Lu3Ni7B2 (P63/mmc): theory against experiment

Lattice constant a: calculated: DFT (PBE) 4.997 Å | experiment: 5.015 Å (298 K)
Lattice constant c: calculated: DFT (PBE) 14.2 Å | experiment: 14.18 Å (298 K)